We ran r2SCAN+rVV10, harmonic on silver indium selenide (AgInSe2) [R3m] (element: Ag) and found that its r2SCAN+vdW rms vibrational amplitude of Ag per Cartesian direction at 298 K is 0.281 Å.
When AgScS2 [R3m] (element: Ag) is calculated with r2SCAN+rVV10, harmonic, the r2SCAN+vdW rms vibrational amplitude of Ag per Cartesian direction at 298 K is 0.259 Å.